Si0.5Ge0.5(100)-(2×1), with one H on each dimer atom, then modified (added HCl: 0.8 per nm²), recoil ejection of SiCl from the surface, kick along the outward normal to the group SiCl as a whole, which has 1 Si-Si and 2 Si-Ge bonds to the surface and whose Si lies 1.93 Å below the highest atom, 1.22 nm² cell at 0 K, one trajectory after a recoil of 8.763 eV by r2SCAN molecular dynamics => restoring force on the SiCl group at t = 10.02 fs 3.30 eV/Å, restoring force on the SiCl group at t = 20.92 fs 4.31 eV/Å, restoring force on the SiCl group at t = 35.04 fs 2.69 eV/Å, restoring force on the SiCl group at t = 50.44 fs 1.79 eV/Å, restoring force on the SiCl group at t = 70.24 fs 1.43 eV/Å, restoring force on the SiCl group at t = 92.24 fs 0.92 eV/Å